Formula, Symmetry, Case, Theory, Remark, Result
Fe on W's site in free-standing monolayer 2H-WS2, -, -, hybrid DFT (HSE06), "may be a broken-symmetry spin state; such sites, shapes and spins missed their lab check", "spin magnetic moment per supercell, charge state +1 1 Bohr magnetons; spin magnetic moment per supercell, charge state 0 2 Bohr magnetons"
amorphous InGaZnO4 (cooled at 3 K/ps), -, "In atom (with a share of the trapped electrons; neighbours O at 2.17, 2.25, 2.26, 2.26 and 2.63 Å; nearest metal Ga at 2.62 Å; 1.76 Å from the defect) at an O vacancy (charge 0; the missing O was bonded to 2 In and 1 Ga; nearest metals Ga at 1.5 Å, In at 1.8 Å, In at 2.4 Å, Zn at 3.2 Å and Zn at 3.2 Å)", HSE06 on r2SCAN geometries, "such values missed their lab check, which had only other elements; a learned potential made the glass", ¹¹⁵In NQCC (C_Q) 233 MHz; ηQ 0.63
amorphous 5:1:6 indium-gallium-zinc oxide, -, "O vacancy (charge +1; the missing O was bonded to 1 In, 1 Ga and 1 Zn; nearest metals Zn at 1.7 Å, Ga at 1.9 Å, In at 2.7 Å, Zn at 3.3 Å and Zn at 3.3 Å)", HSE06 on r2SCAN geometries, not checked against measurements; a learned potential made the glass; it may ionize in a larger cell; this form is never the stable one in HSE06, "standard deviation σ of the entire In, Ga and H hyperfine pattern in ESR 66.3 mT; square root of the second central moment of the full EPR spectrum due to In, Ga and H hyperfine interactions without the nucleus contributing most 15.4 mT; spin participation number divided by the number of atoms in the cell (N ≈ 160) 0.044"
gas-phase dissociation InCpCl2 → InCl2 + Cp, -, -, PBE0-D3(BJ)//ωB97X-D3(BJ), not checked against measurements, ΔE_diss(0 K) 2.13 eV
gaseous InC4H12Sb in the saturated vapor over solid In3(C2H6Sb)3(Me)6 (C2H6Sb has SMILES [CH3][Sb-][CH3]), -, "molecular solid, P21/c, 4 f.u. per primitive cell", PBE0-D4//rev-vdW-DF2, "the same calculation in rev-vdW-DF2 missed its lab check on differences between like compounds; melting and decomposition are ignored; this method overstates metal-organics' vapor pressures, on average over tenfold; a very soft mode may overstate the entropy and pressure", yi at T_sat(1 Torr) 8.1e-06
monoclinic Ga₂O₃, -, "phosphorus replacing gallium (PGa), 4i site, CN = 4 (O), mean d = 1.85 Å", DD-RSH-CAM, -, "dNN(P–O) at q = +2 1.53 Å; Δr(P) from the lattice site, q = +2 0.05 Å"
adsorbed HBr on bare Rh(111), -, molecularly adsorbed at 1.01 per nm², rev-vdW-DF2, "at best metastable, as a reacted form is lower in r2SCAN+rVV10", shortest bond length between an Br atom of the adsorbate and an Rh atom of the surface 2.60 Å
gas-phase dissociative electron attachment e⁻ + Zn(allyl)Cl → Zn(allyl)⁻ + Cl, -, -, r2SCAN-D4//ωB97X-D3(BJ), not checked against measurements, 0 K thermochemical threshold energy 3.36 eV
one Co atom dissolved in the fluorosilicate dielectric (SiOF) with 7% F, -, "charge state +1, averaged over cells", DD-PBE0 on r2SCAN geometries, not checked against measurements; the glass is a bond-switching model, diffusion barrier for 10 Å of travel starting at the global-minimum site 0.56 eV
interstitial H in amorphous In-Ga-Zn-O with an In:Ga:Zn atomic ratio of 1:1:2, -, "structure 2, 162 atoms per cell", DD-PBE0 + transition-state theory with r2SCAN prefactors, "a learned potential made the glass; the activation energy is too high, to judge by measurements", "log10(D [cm²/s]) (q = +1, T = 100 °C) -16.9; log10(D [cm²/s]) (q = +1, T = 200 °C) -13.9; log10(D [cm²/s]) (q = +1, T = 300 °C) -11.9; log10(D [cm²/s]) (q = +1, T = 400 °C) -10.6"
"O vacancy in the interface region of SiO₂ on Si(001), model 2", -, "d = 0.2 Å into a-SiO₂ from interface 1, 2 Si nearest neighbors, EF − EV(Si) = 0, O₂-molecule chemical potential", DFT (r2SCAN), one site in one model; not checked against measurements, defect formation energy in charge state +1 7.57 eV; defect formation energy in charge state 0 5.31 eV
TiO₂ with a rutile-type crystal structure, -, "(110) film strained 50% of the way to the lattice of RuO2, space group Cmm2", r2SCAN+rVV10, not checked against measurements, "strain energy referenced to the fully relaxed, stress-free cell 26.2 meV per formula unit; in-plane stress (σxx + σyy)/2 (tensile positive) 3.2 GPa; in-plane strain imposed via the basal lattice parameter (positive = tensile) -1.29 %; imposed in-plane lattice strain via the c-axis length (+ = tensile) 2.63 %"
gaseous Zn(Me-amd)⁻, -, "singlet, rearranged, anion of: (N,N'-dimethylacetamidinato)zinc", ωB97X-D3(BJ), -, net atomic charge of zinc in the Hirshfeld scheme -0.27 e
zinc-blende SiC, -, "copper replacing carbon (CuC), q = +3, Cu relaxed off-site to a vacancy–interstitial-like geometry, no electron–phonon scattering, defect density 1e20 cm⁻³", r2SCAN + T-matrix and Boltzmann transport, this method missed its lab check on dopants that give free carriers; the defect's scattering is probably a little low, average phonon-defect scattering rate at 2 THz due to force-constant changes only 0.45 ns⁻¹; average phonon-defect scattering rate at 3 THz due to force-constant changes only 3.1 ns⁻¹; average phonon-defect scattering rate at 4 THz due to force-constant changes only 17 ns⁻¹; average phonon-defect scattering rate at 6 THz due to force-constant changes only 200 ns⁻¹; average phonon-defect scattering rate at 8 THz due to force-constant changes only 160 ns⁻¹; average phonon-defect scattering rate at 12 THz due to force-constant changes only 130 ns⁻¹
gas-phase reaction Ta(N(CH3)2)5 → Ta(CH3NCH2)(N(CH3)2)3 + HN(CH3)2, -, -, ωB97M(2)//PBE0-D3(BJ), not checked against measurements, molar reaction enthalpy at 298 K 104.4 kJ/mol
"V_O defect in amorphous In-Zn oxide, In/Zn = 1/5", -, sample average, hybrid DFT (HSE06), "a learned potential made the glass; not checked against measurements; the RPA puts such levels lower in energy; some of its traps are shallow in r2SCAN, and may ionise in a larger cell", "(+2/0) charge transition level below the conduction band minimum, between the most stable site of each charge state -0.33 eV"
zinc-blende CdS, F-43m, interstitial B, HSE06 + a hydrogenic model with r2SCAN's band mass, a lower state may be missing; this method missed its lab check, transition level ε(0/+1) measured from the VBM 2.08 eV; transition level ε(0/+1) measured down from the CBM 0.03 eV
hafnon (HfSiO₄), -, "pair made of an oxygen-site vacancy and a silicon-site vacancy (VO–VSi), ground-state configuration in each charge state", DFT (r2SCAN), not checked against measurements, "relaxation volume ΔV_rel of the -2 charge state, Fermi energy at the valence band edge 5.6 Å³; relaxation volume in charge state -2 with the Fermi level at the conduction band minimum -2.4 Å³; dE_f/dε_∥ ((001) biaxial strain, tension positive, charge state -2, EF = E_VBM) -91 meV/%; dE_f/dε for uniaxial stress ∥ [100] (ε > 0 in tension, q = -2, EF = E_VBM, min. over orientations) -82 meV/%; max. dE_f/dε over orientations (uniaxial stress ∥ [100], tensile ε > 0, q = -2, EF = E_VBM) -5 meV/%"
a-Si₃N₄ surface bearing 4.3 NH₂ groups and 4.3 NH groups per nm², -, "reaction N-H* + Si2Cl6 → N-Si(SiCl3)Cl2* + HCl, in-plane cell area 1.16 nm², pressure of the gas 10 Pa", transition-state theory on ωB97M-V//r2SCAN+rVV10, r2SCAN+rVV10 missed its lab check on sticking probabilities; includes a surface proton's move; its edge-sharing tetrahedra may be unusually reactive; one patch of a glass that a learned potential made; the adsorbed by-product has given its proton to another atom; the slab has a lower form, "base-10 logarithm of the per-site net rate in s⁻¹ at 150 °C, assuming no competing reactions 3.5; base-10 logarithm of the per-site net rate in s⁻¹ at 250 °C, assuming no competing reactions 2.6; base-10 logarithm of the per-site net rate in s⁻¹ at 350 °C, assuming no competing reactions 1.8; base-10 logarithm of the per-site net rate in s⁻¹ at 450 °C, assuming no competing reactions 1.2"
reaction CH₃C(O)N* + O* → CH₂C(O)N* + OH* on the Cu(111) surface, -, -, rev-vdW-DF2, not checked against measurements, reaction energy at infinite separation of the adsorbed species 0.72 eV
"Si₀.₅Ge₀.₅(100)-(2×1), with one Cl on each dimer atom", -, "etch step Cl2(g) → 2 Cl (together on the site's own Si), with the surface's Ge-Si (the named bond) and Si-Cl parted (the first reaction of Cl2 near the Si-Ge back bond of (*Ge)(*Si)SiCl2; once the site has reacted with 1 Cl2), 1.22 nm² surface cell", transition-state theory on r2SCAN+rVV10, this method missed its lab check on barriers; a higher saddle may lie on the way; another bond may react more easily; includes the strain of a crowded layer; one random arrangement of the alloy, "log10 of the reaction rate per free site (s⁻¹) from the gas at 1 Torr and 25 °C -7.3; log10 of the reaction rate per free site (s⁻¹) from the gas at 1 Torr and 250 °C -3.1; log10 of the reaction rate per free site (s⁻¹) from the gas at 1 Torr and 600 °C -0.7; base-10 logarithm of the forward rate constant in s⁻¹ at 25 °C, with the adsorbed state as the initial state -0.8; base-10 logarithm of the forward rate constant in s⁻¹ at 250 °C, with the adsorbed state as the initial state 4.5"
amorphous 1:1:4 indium-gallium-zinc oxide, -, "Zn atom (neighbours O at 1.95, 1.96 and 1.99 Å; H at 1.67 Å; nearest metal Zn at 2.79 Å; 1.67 Å from the defect) at interstitial H (charge -1; as H on metal; nearest metals Zn at 1.7 Å, Zn at 1.8 Å, Zn at 2.2 Å, Zn at 2.7 Å and Zn at 2.9 Å)", DFT (r2SCAN), "not checked against measurements; a learned potential made the glass; usually not the lowest form at this charge; without the cell's charged background, about 0.2 eV higher per unit of positive charge; with the core hole its sign may differ", initial-state Zn 1s core-level binding energy shift relative to the Zn average in the defect-free film 0.58 eV; defect-induced initial-state shift in the Zn 1s binding energy of the same atom 0.77 eV
V-doped 2H-WS₂ (P63/mmc) with 4.17% of W sites substituted (7.7×10²⁰ cm⁻³), -, "bulk layered host at its undoped r2SCAN+rVV10 lattice constants, regularly spaced neutral dopants, without spin-orbit effects", r2SCAN on r2SCAN+rVV10 geometries, not checked against measurements, "mean position above Ev of the V d level in the conduction band 1.79 eV; bottom of the V d level in the conduction band, measured from the valence band maximum 1.26 eV; top of the V-derived d level resonant in the conduction band, referenced to Ev 2.34 eV; occupancy of the V d level in the conduction band 0.0 %; percentage vanadium character of the resonant V d level in the conduction band 32 %"
Bi-doped polar orthorhombic ZrO₂ (Pca2₁) with Bi on 12.5% of cation sites and charge-compensating vacancies on 3.12% of O sites, -, "0 GPa, Zr₂₈Bi₄O₆₂ quasirandom supercell, single configuration", DFT (r2SCAN), not checked against measurements, a lattice parameter 5.369 Å; b 5.126 Å; lattice constant c 5.153 Å